Within LAK on r2SCAN geometries, Zn2SnO4 (P4122) with 25% Sb substitution for Sn (3.1×10²¹ cm⁻³) (periodically doped with neutral impurities, r2SCAN cell parameters from before doping, excluding SOC) (remark: the same calculation in HSE06 missed its lab check) is found to have an optical effective mass along c (undoped host with as many electrons in rigid bands) of 0.566 m_e and an optical effective mass perpendicular to c (undoped host with as many electrons in rigid bands) of 0.579 m_e.
Within r²SCAN, InN (P63mc) with Se on 6.25% of the N sites (2.0×10²¹ cm⁻³) (periodic array of neutral dopants, at the undoped r2SCAN lattice, no spin-orbit coupling) (remark: the same calculation in HSE06 missed its lab check) is found to have an optical effective mass along c (undoped host with as many electrons in rigid bands) of 0.549 m_e and an optical effective mass perpendicular to c (undoped host with as many electrons in rigid bands) of 0.590 m_e.
Within r²SCAN, GaAlAs2:Cd (P-4m2, [Cd] = 3.4×10²⁰ cm⁻³, 3.12% of Al sites) (chemically ordered alloy, periodic neutral impurities, r2SCAN lattice of the undoped host, spin-orbit coupling neglected) (remark: the same calculation in HSE06 missed its lab check) is found to have an optical effective mass along c (undoped host with as many holes in rigid bands) of 0.465 m_e and an optical effective mass perpendicular to c (undoped host with as many holes in rigid bands) of 0.469 m_e.
Within r²SCAN, Si-doped α-Ga2O3 (R-3c) with 6.25% of the Ga sites substituted (2.6×10²¹ cm⁻³) (periodically doped with neutral impurities, r2SCAN cell parameters from before doping, excluding SOC) (remark: the same calculation in HSE06 missed its lab check) is found to have an optical effective mass along c (undoped host with as many electrons in rigid bands) of 0.563 m_e and an optical effective mass perpendicular to c (undoped host with as many electrons in rigid bands) of 0.526 m_e.
Within TASK on r2SCAN geometries, wurtzite CdS (P6₃mc) in which 1.39% of the S sites hold Cl, a dopant density of 2.8×10²⁰ cm⁻³ (neutral dopants in a periodic supercell, lattice constants fixed at the undoped r2SCAN+rVV10 values, without SOC) (remark: the same calculation in HSE06 missed its lab check) is found to have an optical effective mass along c (undoped host with as many electrons in rigid bands) of 0.306 m_e and an optical effective mass perpendicular to c (undoped host with as many electrons in rigid bands) of 0.346 m_e.
Within LAK on r2SCAN geometries, InGaZnO4 (space group R3m) with 4% Si substitution on the Zn sublattice (4.9×10²⁰ cm⁻³) (crystalline, separate Ga and Zn layers, periodic dopants (q = 0, site sym. m), undoped r2SCAN cell, w/o SOC) (remark: the same calculation in HSE06 missed its lab check) is found to have an optical effective mass along c (undoped host with as many electrons in rigid bands) of 0.426 m_e and an optical effective mass perpendicular to c (undoped host with as many electrons in rigid bands) of 0.412 m_e.
Within HSE06 on r2SCAN geometries, InAlP2:Zn (P-4m2, [Zn] = 6.8×10²⁰ cm⁻³, 6.25% of Al sites) (chemically ordered alloy, periodic neutral impurities, r2SCAN lattice of the undoped host, spin-orbit coupling neglected) (remark: this method missed its lab check) is found to have an optical effective mass along c (undoped host with as many holes in rigid bands) of 0.710 m_e and an optical effective mass perpendicular to c (undoped host with as many holes in rigid bands) of 0.606 m_e.
Within r²SCAN, substitutionally Te-doped InAlP2 (P-4m2, 6.25% of P sites, 1.4×10²¹ cm⁻³) (chemically ordered alloy, periodic neutral impurities, r2SCAN lattice of the undoped host, spin-orbit coupling neglected) (remark: the same calculation in HSE06 missed its lab check) is found to have an optical effective mass along c (undoped host with as many electrons in rigid bands) of 0.370 m_e and an optical effective mass perpendicular to c (undoped host with as many electrons in rigid bands) of 0.497 m_e.
InGaZnO4 (R3m) with Sc on 6.25% of the Zn sites (7.7×10²⁰ cm⁻³) (crystal with Ga and Zn in separate layers, periodic array of neutral dopants, at the undoped r2SCAN lattice, no spin-orbit coupling) was studied in LAK on r2SCAN geometries (remark: the same calculation in HSE06 missed its lab check), where its optical effective mass along c (undoped host with as many electrons in rigid bands) equals 0.400 m_e and its optical effective mass perpendicular to c (undoped host with as many electrons in rigid bands) equals 0.391 m_e.
Within HSE06 on r2SCAN geometries, Si3Ge (P-4m2) with Zn on 2.08% of the Si sites (7.5×10²⁰ cm⁻³) (ordered alloy, periodic array of neutral dopants, site beside 2 Si and 2 Ge, at the undoped r2SCAN lattice, site symmetry mm2, no spin-orbit coupling) (remark: this method missed its lab check; another form is close in energy, and other methods may prefer it) is found to have an optical effective mass along c (undoped host with as many holes in rigid bands) of 0.374 m_e and an optical effective mass perpendicular to c (undoped host with as many holes in rigid bands) of 0.375 m_e.
Within TASK on r2SCAN geometries, Si3Ge (P-4m2) with Bi on 0.521% of the Si sites (1.9×10²⁰ cm⁻³) (ordered alloy, periodic array of neutral dopants, site beside 2 Si and 2 Ge, at the undoped r2SCAN lattice, site symmetry mm2, no spin-orbit coupling) (remark: the same calculation in HSE06 missed its lab check; another form is close in energy, and other methods may prefer it) is found to have an optical effective mass along c (undoped host with as many electrons in rigid bands) of 0.290 m_e and an optical effective mass perpendicular to c (undoped host with as many electrons in rigid bands) of 0.611 m_e.
InAlP2:Be (P-4m2, [Be] = 3.4×10²⁰ cm⁻³, 3.12% of Al sites) (chemically ordered alloy, periodic neutral impurities, r2SCAN lattice of the undoped host, spin-orbit coupling neglected) was studied in TASK on r2SCAN geometries (remark: the same calculation in HSE06 missed its lab check), where its optical effective mass along c (undoped host with as many holes in rigid bands) equals 0.680 m_e and its optical effective mass perpendicular to c (undoped host with as many holes in rigid bands) equals 0.540 m_e.
anatase-phase TiO2 (space group I41/amd) with 1.56% of the Ti atoms replaced by Sb (4.6×10²⁰ cm⁻³) (periodically doped with neutral impurities, r2SCAN cell parameters from before doping, excluding SOC) was studied in LAK on r2SCAN geometries (remark: the same calculation in HSE06 missed its lab check), where its optical effective mass along c (undoped host with as many electrons in rigid bands) equals 5.13 m_e and its optical effective mass perpendicular to c (undoped host with as many electrons in rigid bands) equals 0.563 m_e.